{"compound": "Co-Mn-Al compound Co₂MnAl", "space_group": "P4/mmm, No. 123", "method": "LDA (VWN)", "density of states within about 0.2 eV of the Fermi level [states/eV per atom]": 0.493, "mean Fermi velocity [10⁵ m/s]": 2.774, "spin polarisation near the Fermi level [%]": 80.54, "largest spin moment on one atom [μB]": 2.646}
{"compound": "LiZn₂AlO₄ (lithium zinc aluminum oxide)", "space_group": "I-42m, No. 121", "method": "r2SCAN", "formation energy [eV/atom]": -2.3}